Simulation summary

GaAlAs2 (C222, no. 21), neutral arsenic monovacancy (site 2 of 2), 24-atom cell, from the pure elements
functional: PBE
E_form: 3.42 eV

Sn2GeSe6 (P-31m), neutral Sn-on-Se antisite, 27-atom cell, from the pure elements
functional: LDA
remark: doubtful: it includes the strain energy of another functional's geometry
E_form: -0.11 eV